DFT results

Compound, Space group, System, Functional, Remark, Result
the gas-phase protolysis WCl4F + HF → WCl3F2 + HCl, -, -, transition-state theory with Eckart tunneling on PBE0-D3(BJ)//ωB97X-D3(BJ), the same calculation in ωB97M-V missed its lab check on rates; strong spin-orbit coupling is left out, "log10 k at 100 °C (high-pressure limit, k in cm³ molecule⁻¹ s⁻¹) -13.6; log10 k at 200 °C (high-pressure limit, k in cm³ molecule⁻¹ s⁻¹) -13.5; log10 k at 300 °C (high-pressure limit, k in cm³ molecule⁻¹ s⁻¹) -13.3; log10 k at 400 °C (high-pressure limit, k in cm³ molecule⁻¹ s⁻¹) -13.2"
"amorphous HfO₂ loaded with 10.0 nm⁻² HBr, starting from the bare surface", -, "recoil ejection of H3O from the surface, non-covalently held H₃O, kicked as one body along the outward surface normal, O depth 1.36 Å from the topmost atom, 1.19 nm² cell, 0 K", DFT-r2SCAN, "not checked against measurements; it's an ion on the surface but leaves neutral, so this includes moving an electron; a learned potential made the glass", frozen-geometry removal energy E_rem of neutral H₃O 5.46 eV
the reaction OCHCHCO* → OCCHCO* + H* on Rh(100), -, -, optB88-vdW//rev-vdW-DF2, not checked against measurements, "surface reaction energy ΔE, each adsorbate in its own cell 0.21 eV"
α-cristobalite SiO2(101) with 4.9 single silanols per nm², -, "band of the antisymmetric Si-O stretch of O bonded to two Si and Y (one mode per cell) at the reacting site after the step Y-O-H* + HfCl4 → Y-O-HfCl3* + HCl (earlier: YCp3 binds at O-H and loses Cp as CpH, then H2O replaces the grafted group's Cp with OH, releasing CpH (twice)), 1.6 nm² cell", rev-vdW-DF2, "one OH had gained or lost an atom beforehand, which the equation doesn't show; the product may have lower forms", average length of the stretching bonds 1.656 Å
theta-Al₂O₃, #12, "Mg on the Al site, charge +1, spin 1, on the Al site with 6 O at a mean 1.93 Å, about Cs symmetry, nucleus: O with 3 Al at 1.76 to 1.90 Å, 2.95 Å from the atom with the most spin, mean of 2 alike", r2SCAN on HSE06 geometries, in a test radical the isotropic part was over 25% off the all-electron value, isotropic part of the ¹⁷O hyperfine tensor -4.80 MHz; ¹⁷O anisotropic HFCC A_aniso (A∥ = A_iso + 2A_aniso) -4.89 MHz
GeSe (amorphous), -, "reaction Ge-Se + H2 → Ge-H + H-Se of one molecule with one Ge-Se bond, at one Ge–Se bond taken as typical, 2.38 Å long and at 105° to the leaving atom's other bond, attacked Ge coordinated to 2 Se and 2 Ge, leaving Se to 2 Ge", r2SCAN on r2SCAN+rVV10 geometries, "barely checked against measurements; a learned potential made the glass; other bonds change too; probably about 0.2 eV too low, to judge by coupled cluster on molecules", saddle-point energy (isolated molecule + pristine glass taken as zero) 1.92 eV; barrier height from the molecule's lowest-energy configuration adjacent to the bond 1.23 eV
amorphous indium gallium zinc oxide with an atomic ratio of In:Ga:Zn = 3:2:1, -, "O atom (bonded to 2 In and 1 Ga; 2.73 Å from the defect) at an O vacancy holding two H (charge 0; as two H on metals; the missing O was bonded to 2 In and 2 Ga; nearest metals Ga at 1.6 Å, Ga at 1.9 Å, In at 2.9 Å, In at 3.4 Å and In at 3.5 Å)", DFT-r2SCAN, such values missed their lab check; a learned potential made the glass; includes a lasting rearrangement of the glass, oxygen-17 quadrupolar coupling C_Q 6.24 MHz; EFG asymmetry parameter η 0.27
SiO₂/Si(111), -, O atom (bonded to 2 Si at 1.62 to 1.63 Å with an angle of 168°; 2.2 Å from the defect's centre; 3.1 Å into the amorphous SiO2 from the interface) at an O vacancy (charge 0; 1.0 Å into the amorphous SiO2 from the interface) in a stack, r2SCAN ΔSCF on HSE06 geometries, atoms' shifts narrowly missed their lab check; one small model of the interface, O 1s core-level shift with respect to the mean binding energy in the interior of a-SiO₂ without the defect -0.33 eV